Simulation summary

formula  case  theory  remark  result
O vacancy with 2 added F atoms near the amorphous Al₂O₃/amorphous InGaZnO₄ interface  at a depth of 0.2 Å in amorphous InGaZnO₄ from interface 1  HISS  one site in one model; not checked against measurements  binding energy (positive if bound) relative to 2 free F atoms (charge +1 before and after) 8.03 eV; binding energy (positive if bound) relative to 2 free F atoms (charge 0 before and after) 9.20 eV; binding energy (positive if bound) relative to 2 free F atoms (Fermi level at the CBM of amorphous InGaZnO4) 9.20 eV
clean TiSi₂(001) with the C54 structure  inhibitor layer of aniline (bound by aniline → C6H6N* + H*), A = 1.57 nm², θ = 0.6 molecules nm⁻²  r2SCAN+rVV10  the slab has a lower form  work function 3.71 eV
dissociation of adsorbed PF into adsorbed F and P on the Ni-terminated δ-Ni₂Si(100) surface (lattice parameters b < a < c)  -  r2SCAN+rVV10//rev-vdW-DF2  the same calculation in rev-vdW-DF2 missed its lab check  activation barrier from the adsorbed reactant 0.70 eV
am-InGaZnO₄  O atom (bonded to 1 In, 1 Ga and 1 Zn; to 2 In, 1 Ga and 1 Zn without the defect; 3.32 Å from the defect) at interstitial H (charge -1; as a hydroxyl; nearest metals Zn at 2.4 Å, Ga at 2.5 Å, Ga at 2.5 Å, In at 2.7 Å and Zn at 3.2 Å)  r²SCAN  not checked against measurements; a learned potential made the glass; metals trap two of the electrons, and in HSE06 such forms are almost never as stable as charge +1; includes a lasting rearrangement of the glass; without the cell's charged background, about 0.2 eV higher per unit of positive charge; with the core hole its sign may differ  initial-state O 1s binding-energy shift (relative to its element's mean in the defect-free film) -0.66 eV; initial-state O 1s binding-energy shift (relative to the same atom without the defect) -0.69 eV
isolated neutral He–Os atom pair  lowest-lying electronic state obtained  scalar-relativistic r2SCAN  -  highest occupied orbital energy (0.8 Å apart) -6.25 eV; highest occupied orbital energy (0.9 Å apart) -6.09 eV; highest occupied orbital energy (1 Å apart) -5.94 eV; highest occupied orbital energy (1.1 Å apart) -5.80 eV; highest occupied orbital energy (1.2 Å apart) -5.69 eV; highest occupied orbital energy (1.3 Å apart) -4.88 eV
2×1-reconstructed clean Si(001)  reaction SiH3CH3(g) → SiH2CH3* + H* (dissociative adsorption) at the two atoms of one dimer (bare Si and bare Si), lateral cell area of 2.36 nm²  transition-state theory on r2SCAN+rVV10  this method missed its lab check on barriers  log10 of the rate constant of crossing the barrier in s⁻¹ (from the adsorbed state, 800 °C) 10.9; log10 of the rate constant of crossing the barrier in s⁻¹ (from the adsorbed state, 1000 °C) 11.2
hydrogenated amorphous silicon carbonitride (SiCN:H) with 21% H (modelled as Si46N32C26H28)  reaction Si-C + HF → Si-F + H-C of one molecule with one Si-C bond, at one 1.96 Å bond picked for a low transition state, with the attacked Si bonded to 1 N and 3 C, and the leaving C to 4 Si at angles of 85°, 110° and 132° to the bond  r2SCAN on r2SCAN+rVV10 geometries  barely checked against measurements; the glass is a bond-switching model; this glass's gap and easiest reactions may be those of defects; probably about 0.2 eV too low, to judge by coupled cluster on molecules  transition-state energy (relative to the free gas and the empty glass) 0.34 eV; activation barrier (from the molecule's lowest state beside the bond) 0.94 eV
trisilylamine adsorbed on bare monoclinic ZrO2(-111)  molecularly adsorbed at 0.75 per nm²  r2SCAN+rVV10  at best metastable, as a reacted form is lower in r2SCAN+rVV10  deformation energy of the surface 0.96 eV; deformation energy of the adsorbate 2.25 eV; interaction energy of the deformed adsorbate and surface -4.81 eV; nonlocal dispersion term of the adsorption energy -0.56 eV
amorphous ternary oxide containing indium and zinc in a mole ratio of 1 to 1  O atom (bonded to 3 In and 1 Zn at 1.98 to 2.34 Å), pristine structure from quench run 4  HSE06 on r2SCAN geometries  such values missed their lab check; a learned potential made the glass  quadrupole coupling C_Q of ¹⁷O 2.95 MHz
O vacancy near where SiO₂ meets the (112̄0) face of 4H-SiC  at a depth of 0.6 Å in amorphous SiO₂ from interface 1  r²SCAN  one site in one model; one charge is only metastable; the same calculation in HSE06 missed its lab check  transition level above valence band of 4H-SiC (+2/+1) -0.57 eV; transition level above valence band of 4H-SiC (+1/0) -0.09 eV
H₂* + Cl* → HCl* + H* on Rh(111) predosed to 4.0 Cl per nm²  lateral cell area: 1.01 nm²  r2SCAN+rVV10//rev-vdW-DF2  not checked against measurements; an adsorbed state may be short-lived; the slab's lower magnetic state isn't used  reaction energy (each species adsorbed separately) 0.77 eV
gaseous AlMe2(OSiMe3)⁻  doublet, anion of: dimethyl(trimethylsiloxo)aluminium  ωB97X-D3(BJ)  the ion is at best metastable  shortest Al-C distance (center to ligand) 2.002 Å; longest Al-C distance (center to ligand) 2.012 Å; Al-O distance 1.779 Å; C-Al-C angle 112 degrees; smallest C-Al-O angle 108 degrees; largest C-Al-O angle 109 degrees